Simulation summary

With TASK on r2SCAN geometries, we obtain for P-substituted InGaZnO4 (R3m, 11.1% of the Zn sublattice, 1.4×10²¹ cm⁻³) (crystal with Ga and Zn in separate layers, periodic array of neutral dopants, at the undoped r2SCAN lattice, site symmetry m, no spin-orbit coupling) (remark: not checked against measurements; the host is distorted throughout the cell; another form is close in energy, and other methods may prefer it) a v_doped/v_undoped (band velocity at the Fermi surface, supercell folding corrected) of 0.92, a spectral weight of the band crossing EF after unfolding of 88 %, a P-projected weight of the band at EF of 1.3 % and a replaced-atom character of the undoped band at the Fermi surface of 0.8 %.

Calculations on P63mc AlN containing 1.3×10²¹ cm⁻³ of As_N substitutional defects (2.78% of N sites) (periodic array of neutral dopants, at the undoped r2SCAN lattice, no spin-orbit coupling) with DFT (r2SCAN) (remark: not checked against measurements) yield a CB group velocity divided by that of the pristine host, corrected for supercell folding and taken at the level one electron per impurity atom would reach of 0.95, a spectral weight retained by the unfolded CB at the energy that one electron per dopant would fill it to of 72 %, an As contribution to the conduction band at the energy reached by filling it with one electron per dopant of 1.0 % and a projected weight of the undoped conduction band on the atom to be replaced, at the level one electron per dopant would reach of 1.0 %.

With LAK on r2SCAN geometries, we obtain for carbon-doped GaSb (F-43m) with a dopant concentration of 2.7×10²⁰ atoms/cm³ (1.56% of the antimony replaced) (periodic array of neutral dopants, at the undoped r2SCAN+rVV10 lattice, no spin-orbit coupling) (remark: not checked against measurements) a v_doped/v_undoped (band velocity at the Fermi surface, supercell folding corrected) of 0.98, a spectral weight of the band crossing EF after unfolding of 97 %, a C-projected weight of the band at EF of 0.5 % and a replaced-atom character of the undoped band at the Fermi surface of 1.2 %.

With DFT (r2SCAN), we obtain for P63mc GaN containing 1.2×10²¹ cm⁻³ of B_Ga substitutional defects (2.78% of Ga sites) (periodic array of neutral dopants, at the undoped r2SCAN lattice, no spin-orbit coupling) (remark: not checked against measurements) a CB group velocity divided by that of the pristine host, corrected for supercell folding and taken at the level one electron per impurity atom would reach of 0.97, a spectral weight retained by the unfolded CB at the energy that one electron per dopant would fill it to of 95 %, a B contribution to the conduction band at the energy reached by filling it with one electron per dopant of 0.9 % and a projected weight of the undoped conduction band on the atom to be replaced, at the level one electron per dopant would reach of 1.0 %.

Calculations on silicon-doped InSb (F-43m) with a dopant concentration of 4.5×10²⁰ atoms/cm³ (3.12% of the indium replaced) (periodic array of neutral dopants, at the undoped r2SCAN+rVV10 lattice, no spin-orbit coupling) with HSE06 on r2SCAN geometries (remark: not checked against measurements) yield a v_doped/v_undoped (band velocity at the Fermi surface, supercell folding corrected) of 1.03, a spectral weight of the band crossing EF after unfolding of 95 %, a Si-projected weight of the band at EF of 6.2 % and a replaced-atom character of the undoped band at the Fermi surface of 1.7 %.

With DFT (r2SCAN), we obtain for Sc-substituted InGaZnO4 (R3m, 11.1% of the Zn sublattice, 1.4×10²¹ cm⁻³) (crystal with Ga and Zn in separate layers, periodic array of neutral dopants, at the undoped r2SCAN lattice, no spin-orbit coupling) (remark: not checked against measurements) a v_doped/v_undoped (band velocity at the Fermi surface, supercell folding corrected) of 0.99, a spectral weight of the band crossing EF after unfolding of 99 %, a Sc-projected weight of the band at EF of 0.7 % and a replaced-atom character of the undoped band at the Fermi surface of 0.8 %.

Calculations on 3C-SiC (F-43m) with Pb on 6.25% of the Si sites (3.0×10²¹ cm⁻³) (periodic array of neutral dopants, at the undoped r2SCAN lattice, no spin-orbit coupling) with DFT (r2SCAN) (remark: not checked against measurements) yield a CB group velocity divided by that of the pristine host, corrected for supercell folding and taken at the level one electron per impurity atom would reach of 0.97, a spectral weight retained by the unfolded CB at the energy that one electron per dopant would fill it to of 94 %, a Pb contribution to the conduction band at the energy reached by filling it with one electron per dopant of 6.3 % and a projected weight of the undoped conduction band on the atom to be replaced, at the level one electron per dopant would reach of 4.7 %.

With TASK on r2SCAN geometries, we obtain for rutile GeO2 (P42/mnm) with Hf on 2.08% of the Ge sites (7.5×10²⁰ cm⁻³) (periodic array of neutral dopants, at the undoped r2SCAN lattice, no spin-orbit coupling) (remark: not checked against measurements) a CB group velocity divided by that of the pristine host, corrected for supercell folding and taken at the level one electron per impurity atom would reach of 0.98, a spectral weight retained by the unfolded CB at the energy that one electron per dopant would fill it to of 97 %, a Hf contribution to the conduction band at the energy reached by filling it with one electron per dopant of 0.2 % and a projected weight of the undoped conduction band on the atom to be replaced, at the level one electron per dopant would reach of 1.2 %.

Calculations on InAlP2 (P-4m2) with Cd on 3.12% of the In sites (3.4×10²⁰ cm⁻³) (ordered alloy, periodic array of neutral dopants, at the undoped r2SCAN lattice, no spin-orbit coupling) with LAK on r2SCAN geometries (remark: not checked against measurements; the mass is rough, as the band is strongly mixed) yield a v_doped/v_undoped (band velocity at the Fermi surface, supercell folding corrected) of 0.93.

Calculations on Hf-doped InGaZnO4 (R3m, 4% of Zn sites, 4.9×10²⁰ cm⁻³) (crystal with Ga and Zn in separate layers, periodic array of neutral dopants, at the undoped r2SCAN lattice, no spin-orbit coupling) with TASK on r2SCAN geometries (remark: not checked against measurements) yield a v_doped/v_undoped (band velocity at the Fermi surface, supercell folding corrected) of 1.02, a spectral weight of the band crossing EF after unfolding of 97 %, a Hf-projected weight of the band at EF of 0.3 % and a replaced-atom character of the undoped band at the Fermi surface of 0.3 %.

Calculations on selenium-doped 4H-SiC (P6_3mc) with [Se_Si] = 7.6×10²⁰ cm⁻³ (1.56% of that sublattice) (periodic array of neutral dopants, site beside 4 C (quasi-cubic), at the undoped r2SCAN lattice, site symmetry 3m, no spin-orbit coupling) with TASK on r2SCAN geometries (remark: not checked against measurements; another form is close in energy, and other methods may prefer it) yield a CB group velocity divided by that of the pristine host, corrected for supercell folding and taken at the level one electron per impurity atom would reach of 0.77, a spectral weight retained by the unfolded CB at the energy that one electron per dopant would fill it to of 76 %, a Se contribution to the conduction band at the energy reached by filling it with one electron per dopant of 17 % and a projected weight of the undoped conduction band on the atom to be replaced, at the level one electron per dopant would reach of 0.9 %.

Calculations on bromine-doped In2O3 (Ia-3) containing 4.8×10²⁰ cm⁻³ of substitutional Br_O (1.04% of that sublattice) (periodic array of neutral dopants, at the undoped r2SCAN lattice, no spin-orbit coupling) with TASK on r2SCAN geometries (remark: not checked against measurements) yield a v_doped/v_undoped (band velocity at the Fermi surface, supercell folding corrected) of 1, a spectral weight of the band crossing EF after unfolding of 98 %, a Br-projected weight of the band at EF of 0.5 % and a replaced-atom character of the undoped band at the Fermi surface of 0.4 %.

With LAK on r2SCAN geometries, we obtain for SrTiO3 in the cubic Pm-3m structure with 12.5% of the Ti atoms replaced by Nb (2.1×10²¹ cm⁻³) (periodic array of neutral dopants, at the undoped r2SCAN lattice, no spin-orbit coupling) (remark: not checked against measurements; forms that distort the whole host were lower) a v_doped/v_undoped (band velocity at the Fermi surface, supercell folding corrected) of 1.05, a spectral weight of the band crossing EF after unfolding of 97 %, a Nb-projected weight of the band at EF of 11 % and a replaced-atom character of the undoped band at the Fermi surface of 12 %.

Calculations on W-doped InGaZnO4 (R3m, 4% of Ga sites, 4.9×10²⁰ cm⁻³) (crystal with Ga and Zn in separate layers, periodic array of neutral dopants, at the undoped r2SCAN lattice, site symmetry 3m, no spin-orbit coupling) with TASK on r2SCAN geometries (remark: not checked against measurements; another form is close in energy, and other methods may prefer it) yield a v_doped/v_undoped (band velocity at the Fermi surface, supercell folding corrected) of 0.99, a spectral weight of the band crossing EF after unfolding of 99 %, a W-projected weight of the band at EF of 0.4 % and a replaced-atom character of the undoped band at the Fermi surface of 0.8 %.

With TASK on r2SCAN geometries, we obtain for P63mc GaN containing 2.7×10²¹ cm⁻³ of Y_Ga substitutional defects (6.25% of Ga sites) (periodic array of neutral dopants, at the undoped r2SCAN lattice, no spin-orbit coupling) (remark: not checked against measurements) a CB group velocity divided by that of the pristine host, corrected for supercell folding and taken at the level one electron per impurity atom would reach of 0.98, a spectral weight retained by the unfolded CB at the energy that one electron per dopant would fill it to of 89 %, an Y contribution to the conduction band at the energy reached by filling it with one electron per dopant of 2.7 % and a projected weight of the undoped conduction band on the atom to be replaced, at the level one electron per dopant would reach of 2.3 %.